First-principles data

Calculations on Y2SiS in Cmcm with r2SCAN meta-GGA yield a ΔEf of -1.59 eV per atom.
With r2SCAN+U+rVV10, we obtain for Mn7As10O18Cl8 in P-1 an energy barrier for interlayer sliding of 5.92 meV/Å^2.
Calculations on Zr3Co4Ge4 in Immm with r2SCAN meta-GGA (remark: the magnetic order is undecided) yield a highest magnetic moment on any atom of 1.07 Bohr magnetons, a magnetization of 0.00 T, an abs(P(EF)) of 0.00 % and a lowest energy among non-FM spin configurations, referenced to FM of -2 meV per magnetic atom.
Calculations on bismuth indate (BiInO3) in Pna21 with HSE06 hybrid DFT yield a calculated Eg^dir of 4.37 eV, a crystallographic density Dx of 8.71 g cm⁻³ and an E_hull (compound itself excluded from the hull) of 44 meV atom⁻¹.
Calculations on Mo3S3Cl in R-3 with r2SCAN meta-GGA yield a ΔEf of -0.89 eV per atom.
With r2SCANh, we obtain for Cu16Al15AsSe16S16 in C2 an average volume per atom of 20.1 A^3/atom.
With r2SCAN meta-GGA, we obtain for a dilute Co dopant in CoAg24Sn7 in Imm2 (remark: with the Co on Ag) a dopant solution energy of 0.95 eV, a dopant solution energy at the solubility limit of 0.95 eV, a volume change per dopant atom of -5.7 Å^3 and a solute-vacancy binding energy of 0.03 eV.
With r2SCAN+U, we obtain for M'-LuTaO4 in P2/c a modulus of elasticity in shear of 70 GPa and a Young's modulus of 179 GPa.